Calculated properties

Mg3Ir2PtIn3 [P-62m], neutral Pt-on-Ir antisite, 27-atom cell by DFT (PBEsol) => DOS near EF (about ±0.4 eV) 0.415 states/eV per atom
La2NiGa8 [Cmmm, orthorhombic] by mBEEF => DOS near EF (about ±0.4 eV) 0.401 states/eV per atom
Sc8FeCu2 [C2/m], neutral Fe-on-Cu antisite, 33-atom cell by vdW-DF2 => DOS near EF (about ±0.4 eV) 0.968 states/eV per atom
Ba5La3S8 [R-3m], Cl substituting for S (next to 4 Ba and 2 La), 1 in 16 by HSEsol => DOS near EF (about ±0.4 eV) 0.304 states/eV per atom
CrV2WN4 [P-6m2, hexagonal], neutral Va_N defect (next to 3 Cr and 3 V), supercell size: 32 atoms by DFT (PBEsol) => DOS near EF (about ±0.4 eV) 0.482 states/eV per atom
YRuSi [P4/nmm, tetragonal], neutral Va_Si defect, supercell size: 24 atoms by SCAN+rVV10 => DOS near EF (about ±0.4 eV) 0.690 states/eV per atom
ScIrCoIn [F-43m, cubic], Y_Sc defect, 1/8 substitution by HISS => DOS near EF (about ±0.4 eV) 0.208 states/eV per atom
IrGaO4 [I4_1md, tetragonal], C_O defect (next to 2 Ga and 1 Ir), 3.12% C-doped by hybrid DFT (HSE06) => DOS near EF (about ±0.4 eV) 0.143 states/eV per atom
Mn7Fe [Fm-3m, cubic], neutral Va_Mn defect (next to 12 Mn), supercell size: 32 atoms by BEEF-vdW (remark: doubtful) => DOS near EF (about ±0.4 eV) 1.450 states/eV per atom, spin polarization P close to the Fermi level -3.75 %, net spin magnetization integrated over the cell 2.94 μ_B, maximum site-projected spin moment 1.409 μ_B
Pd5HgAs [P4/mmm] by TM => DOS near EF (about ±0.4 eV) 0.452 states/eV per atom
PdNiIn2Bi [P3m1], neutral Ni interstitial, 30-atom cell by DFT (PBEsol) => DOS near EF (about ±0.4 eV) 0.494 states/eV per atom
Hf4Zr3C3N4 [Cm, monoclinic] by r2SCAN+SOC => DOS near EF (about ±0.4 eV) 0.235 states/eV per atom